With PBEsol, at 300 K with vibrations, we obtain for LuMgCo2B8 (Amm2) a volume at 300 K with vibrations by PBEsol of 8.74 Å³ per atom.
Calculations on tetragonal CaSc$_4$P$_4$ (I4/mmm) with PBEsol, at 300 K with vibrations yield a volume at 300 K with vibrations by PBEsol of 20.82 Å³ per atom.